crystal & case & functional & remark & solution energy (taking up hexagonal Nd2O3 and giving off monoclinic HfO2) [eV per Nd] \\
\hline
isolated slab with 6 metal-atom layers built from bulk ferroelectric Pca21 HfO$_{2}$ in the (001) orientation & polar along c, 1×2 in-plane supercell, 2 ion pairs adsorbed (OH⁻ on the positive side, H⁺ on the negative side), 2 substitutional neodymium on hafnium sites and 1 oxygen vacancy per 52 Å² supercell, dopants in the cation plane nearest the positive polar surface & LDA on r2SCAN+rVV10 geometries & not checked against measurements & -0.638 \\